Calculated properties

1. SrCaZn2Sn2(11-20) (P3m1, #156), 9.3 Å thick film: TASK computed band gap 0.16 eV
2. VMoSi, (10-10) surface slab, film thickness ~12 Å, plane indexed on the ordered lattice, Hf replacing the outermost V atoms: HSE12 computed band gap 0.00 eV
3. TaV3CrRh (Pm, #6): DFT-HSE06 computed band gap 0.00 eV
4. Nb7Fe6 mu phase: r²SCAN+rVV10 computed band gap 0.00 eV